Calculated properties

* ZnGaSnSb3 (P2221): r2SCAN+rVV10 formation energy per atom -0.12 eV atom⁻¹
* Li$_{24}$MnO$_{13}$(O$_2$) (#2): HSE06 formation energy per atom -1.76 eV atom⁻¹
* SnMoN (#2): r2SCAN+rVV10 formation energy per atom -0.32 eV atom⁻¹
* MgPdC (P1): r2SCAN formation energy per atom -0.42 eV atom⁻¹
* GaBAs$_2$ (#122): r2SCANh formation energy per atom -0.19 eV atom⁻¹
* Ge2NbO6 (P21/c): r2SCAN formation energy per atom -2.14 eV atom⁻¹
* AgOF (#2): r2SCAN formation energy per atom -0.74 eV atom⁻¹
* Ta$_2$NiO$_4$Se$_2$ (#38): r2SCAN+rVV10 formation energy per atom -2.05 eV atom⁻¹
* BaCaAuAs$_2$ (#12), spin polarization neglected: r2SCAN formation energy per atom -1.05 eV atom⁻¹
* Nb$_2$SiO$_7$ (#22): r2SCAN+rVV10 formation energy per atom -2.87 eV atom⁻¹
* TcMn$_4$OsZn$_2$C (#47): r2SCAN formation energy per atom -0.03 eV atom⁻¹
* MnCr$_2$VTe$_6$ (#148): SCAN formation energy per atom -0.43 eV atom⁻¹
* LuScVFe3 (P63mc): r2SCAN formation energy per atom -0.09 eV atom⁻¹
* Mg3B2N4 (Immm): r2SCAN formation energy per atom -0.96 eV atom⁻¹
* rock salt lanthanum monotelluride: SCAN formation energy per atom -1.75 eV atom⁻¹ [observed: formation enthalpy -279.2 kJ/mol (298 K, Knudsen effusion mass spectrometry)]
* Ag$_4$CoS$_3$ (#14): r2SCAN+rVV10 formation energy per atom -0.17 eV atom⁻¹